DFT results

S/Al(100) with 0.8 S atoms nm⁻² adsorbed on the originally clean surface, removal of one surface atom as Al(g), 1.27 nm^2 surface supercell | rev-vdW-DF2//r2SCAN+rVV10 (remark: not checked against measurements; an upper bound) | energy required for removal at the least strongly held site found, any ligands being taken from the surface: 3.38 eV
amorphous In-Ga oxide (In:Ga = 2:1), Ga atom (bonded to 4 O; 3.44 Å from the defect) at an O vacancy with one H 2.6 Å away (charge -1; as H on metal; the missing O was bonded to 2 In and 1 Ga; the metals nearest to the vacant site are In at 1.4 Å, In at 1.9 Å, Ga at 2.2 Å, In at 3.4 Å and In at 3.4 Å) | HSE06 on r2SCAN geometries (remark: such values missed their lab check; a learned potential made the glass; metals trap two of the electrons, and in HSE06 such forms are almost never as stable as charge +1) | ⁷¹Ga C_Q: -14.6 MHz
otherwise H-saturated Si(110) surface, band of the antisymmetric Sn-Cl stretch of Cl bonded to Sn (2 modes per cell) at the reacting site after the step SnCl4(g) → SnCl3* + Cl* (at two bonded surface atoms (bare Si and bare Si)), supercell cross-section 1.3 nm² | rev-vdW-DF2 (remark: the product may have lower forms) | bond length averaged over the stretching bonds: 2.364 Å
a-SiOₓ with x = 1.5 and one extra Ge atom, cell average, taking the minimum-energy configuration from each cell | DD-PBE0 on r2SCAN geometries (remark: not checked against measurements; the glass is a bond-switching model; charge or spin leaves the guest in some cells) | double donor level (2+/+) above Ev: 1.05 eV | donor level (+/0) above Ev: 1.78 eV
α-cristobalite SiO2(101) with 4.9 single silanols per nm², reaction O-ZnMe* + H → O-Zn* + CH4 (ligand's removal by a hydrogen atom; following O-H* + ZnMe2 → O-ZnMe* + CH4; the grafted Zn is bonded to one O of the surface), 1.63 nm² cell | r2SCAN+rVV10 | d(H–C) at the TS (bond formed): 1.60 Å | R(Zn-C) in the transition-state geometry, bond broken: 2.06 Å | lower bound on the size of the imaginary frequency along the reaction coordinate at the TS: 1094 cm^-1
beta-Ga₂O₃, Mn on the Ga site, uncharged, at the octahedral gallium position, 4 unpaired e⁻, 1×10²⁰ defects per cm³ | PBEsol (partly with r2SCAN force constants) + T-matrix and Boltzmann transport (remark: the same calculation in r2SCAN missed its lab check; leaves out scattering by the defect's spin or reorientation) | average defect scattering rate of 1.5 THz phonons from mass contrast alone: 0.022 ns⁻¹ | average defect scattering rate of 2 THz phonons from mass contrast alone: 0.084 ns⁻¹ | average defect scattering rate of 3 THz phonons from mass contrast alone: 0.37 ns⁻¹ | average defect scattering rate of 4 THz phonons from mass contrast alone: 3.0 ns⁻¹ | average defect scattering rate of 6 THz phonons from mass contrast alone: 4.1 ns⁻¹
polar orthorhombic (Pca21) Hf0.5Zr0.5O2 with N on 3.12% of the anion sites and compensating vacancies on 1.56% of the O sites, (111) film at +2% biaxial strain, one quasi-random Hf16Zr16O61N2 cell | r2SCAN+rVV10 | ECN of N: 3.8 | average bond length lav of N: 2.138 Å
amorphous In-Ga-Zn oxide (In:Ga:Zn = 1:3:6), O atom (bonded to 1 In, 2 Ga and 1 Zn; 3.05 Å from the defect) at interstitial H (charge +1; as a hydroxyl; nearest metals Zn at 2.3 Å, Zn at 2.4 Å, Zn at 2.5 Å, Zn at 2.6 Å and In at 2.8 Å) | HSE06 on r2SCAN geometries (remark: such values missed their lab check; a learned potential made the glass; includes a lasting rearrangement of the glass) | ¹⁷O quadrupole coupling constant (C_Q): -2.77 MHz